Crystal & Space group & System & Functional & Remark & Result \\
\hline
NaPaO3 & Pm-3m & - & r²SCAN & - & magnetic moment 0.00 μB/atom \\
NiBi3 & Pnma & - & r²SCAN+rVV10 & another defect is cheaper & lowest formation energy of an A$_B$ + B$_A$ antisite defect pair 3.23 eV \\
hexagonal tantalum disilicide & - & (10-12) face & r²SCAN & - & surface energy 2.27 J/m² \\
Ge2Te2Se & Cmc21 & neutral Ge vacancy & r²SCAN+rVV10 & - & net moment change per monovacancy (ΔM$_{vac}$) 0.00 μB \\
KTaB$_2$O$_6$ & Pmn2$_1$ & - & r²SCAN & - & density ρ 4.16 g/cm^3; formation energy ΔE$_{cp}$ relative to the most competing phases 13 meV atom⁻¹; cohesive energy per atom 6.59 eV/atom \\
Ti$_2$RuAl & P4/mmm & - & r²SCAN & - & bulk modulus B$_0$ 163 GPa \\
Cs$_4$LaSc$_3$P$_8$S$_{28}$ & C2 & - & HSEsol & - & magnetic moment 0.00 μB/atom \\
ScZr3N4 & Pm-3m & interstitial Fe & r²SCAN & with the framework broken & binding energy E$_b$ of one inserted Fe atom -6.41 eV \\
FeSc$_{24}$Se$_{23}$S$_{24}$ & P1 & - & r²SCAN & - & density ρ 4.04 g/cm^3; formation energy ΔE$_{cp}$ relative to the most competing phases 95 meV atom⁻¹; cohesive energy per atom 4.89 eV/atom; N(E$_F$) 0.00 per eV per atom \\
perovskite potassium tantalate & - & (210) face & r²SCAN & - & surface energy 1.19 J/m² \\
NdSbSe & Pnma & - & r²SCAN & - & bulk modulus B$_0$ 70 GPa \\
Bi$_4$Ta$_2$O$_{11}$ & P-1 & - & r²SCAN, of the electrons alone, at long wavelengths & - & birefringence magnitude 0.085; optical index n 2.380 \\
Hg$_2$SnSiP$_4$ & I-4 & Hg self-interstitial & r²SCAN & - & volume occupied by a single inserted Hg atom 33.8 Å3; change in total cell magnetisation on addition of one mercury atom 0.00 μB \\
ordered InAs$_{0.75}$P$_{0.25}$ & P-43m & (100) face & RPBE & relaxed again to a volume 8% larger than its try's & DFT-RPBE adsorption energy E$_{ads}$ of H 0.33 eV \\
Li8NbO6 & P-1 & (001) surface & r²SCAN+rVV10 & - & surface energy 0.56 J/m² \\
MgZr$_3$N$_4$ & I4/mmm & (001) face & r²SCAN & - & surface energy 1.46 J/m² \\